Simulation summary

With CCSD(T)//ωB97X-D3(BJ), we obtain for the protolytic elimination of CH4 from Si(CH3)4 + N2H4 to form Si(CH3)3(NHNH2) in the gas phase an enthalpy of reaction at 298 K of -61.1 kJ mol⁻¹.

Calculations on the aqueous equilibrium [MoO(OH)3(H2O)] + HSO4⁻ + H⁺ ⇌ [MoO(SO4)(OH)(H2O)3] (ligand, in any protonation state: sulfate) with ωB97M-V/C-PCM//B3LYP-D4 with no outer waters and a literature proton hydration energy (remark: not checked against measurements, and ωB97M-V/SMD's mean absolute error on binding constants is 9.3 log units) yield a log10(K_eq) at T = 25 °C of -1.3.

Calculations on the entrance-channel complex for gas-phase formation of Sn(SiClF2)Cl from SnCl2 and SiF2 by insertion (singlet state) with PBE0-D3(BJ)//ωB97X-D3(BJ) (remark: not checked against measurements) yield an enthalpy minus the summed enthalpies of the isolated reactants, all at 298 K of -48.2 kJ mol⁻¹.

Calculations on the elementary step H2O2* + * → OOH* + H* on Co(0001) with RPBE//rev-vdW-DF2 (remark: only an estimate, as no saddle converged; a reactant or product has no intact minimum; further bonds break past the saddle) yield a transition-state energy relative to the adsorbed reactant of 0.80 eV and a saddle-point energy with respect to the gaseous reactant of 0.76 eV.

Calculations on oxygen-site fluorine adjacent to oxygen-site fluorine in sinoite (disilicon dinitride oxide) (charge -1, spin 1/2, about Cs symmetry, nucleus: O with 2 Si at 1.63 to 1.64 Å, 3.86 Å from the atom with the most spin, mean of 2 alike) with r2SCAN on HSE06 geometries (remark: this charge is never the stable one) yield an electric quadrupole interaction constant eQV_zz/h of O-17 of -5.34 MHz and a Voronoi atomic spin population ρ of 0.002 electrons.

Calculations on a Ga atom (bonded to 4 O; 2.89 Å from the defect) at interstitial H (charge +1; as a hydroxyl; nearest metals Ga at 2.4 Å, Ga at 2.8 Å, Ga at 2.8 Å, Zn at 2.8 Å and Ga at 2.9 Å) in amorphous In-Ga-Zn oxide (In:Ga:Zn = 1:2:1) with DFT (r2SCAN) (remark: such values missed their lab check; a learned potential made the glass; includes a lasting rearrangement of the glass; the sign means little, as η is near 1) yield a C_Q (e²qQ/h) of ⁷¹Ga of -22.5 MHz and an asymmetry parameter of the nuclear quadrupole interaction of 0.99.

With TASK on r2SCAN geometries, we obtain for I-doped cubic ZnS (F-43m) with 1.56% of the S sites substituted (4.0×10²⁰ cm⁻³) (periodic charge-neutral doping, pristine r2SCAN lattice constants, SOC not included) (remark: not checked against measurements) a Fermi level position above the CBM of 0.622 eV.

Calculations on the arsenic vacancy adjacent to gallium-site beryllium in cubic gallium monoarsenide (charge +1, spin 1/2, about Cs symmetry, nucleus: Ga with 4 As at 2.45 to 2.48 Å, 4.04 Å from the atom with the most spin, mean of 2 alike) with r2SCAN on HSE06 geometries (remark: this charge is never the stable one; the isotropic part lacks core polarization; in a test radical the isotropic part was over 25% off the all-electron value) yield a gallium-69 contact hyperfine constant of 57.9 MHz and a ⁶⁹Ga anisotropic hyperfine parameter b (A∥ = a + 2b) of 4.67 MHz.

With r2SCAN on HSE06 geometries, we obtain for oxygen-site nitrogen adjacent to oxygen-site nitrogen in tetragonal germanium(IV) oxide (charge -1, spin 1/2, about C1 symmetry, nucleus: N with 3 Ge at 1.90 to 1.92 Å, part of the defect and with the most spin) a ¹⁴N nuclear quadrupole coupling constant of 3.00 MHz and a Voronoi atomic spin population ρ of 0.791 electrons.

Calculations on AlH(CH3)Cl adsorbed on Al/Cu-terminated θ-CuAl2(101) with r2SCAN+rVV10//rev-vdW-DF2 (remark: the same calculation in rev-vdW-DF2 missed its lab check on binding energies) yield a G_ads (harmonic), 10 Pa, 200 °C of -0.30 eV, a G_ads (harmonic), 10 Pa, 300 °C of -0.04 eV and a G_ads (harmonic), 10 Pa, 400 °C of 0.23 eV.

Calculations on the gas-phase protolysis SiCl(CH3)3 + HBr → SiBrCl(CH3)2 + CH4 with transition-state theory with Eckart tunneling on PBE0-D3(BJ)//ωB97X-D3(BJ) (remark: the same calculation in ωB97M-V missed its lab check on rates) yield a log₁₀ of the rate coefficient in cm³ molecule⁻¹ s⁻¹ at 100 °C in the high-pressure limit of -31.9, a log₁₀ of the rate coefficient in cm³ molecule⁻¹ s⁻¹ at 200 °C in the high-pressure limit of -28.0, a log₁₀ of the rate coefficient in cm³ molecule⁻¹ s⁻¹ at 300 °C in the high-pressure limit of -25.4 and a log₁₀ of the rate coefficient in cm³ molecule⁻¹ s⁻¹ at 400 °C in the high-pressure limit of -23.6.

Calculations on a free-standing 0.44 nm thick (101) film of Al3Zr (I4/mmm) (D023 structure, 9 atomic layers, both faces Al-terminated and cut 0.49 Å above the next Al layer, 300 K, current along [010]) with PBEsol on rescaled r2SCAN geometries (remark: not checked against measurements; the relaxation wasn't fully converged; functionals differ widely on its moments) yield a Sharvin conductance per unit width of 3.33 G₀/nm, a ballistic conductance per unit cross-sectional area of 0.590 ×10¹⁵ S/m², a Sharvin conductance per unit area relative to the bulk value of 1.34 and a conductivity relative to bulk at the same constant relaxation time of 0.510.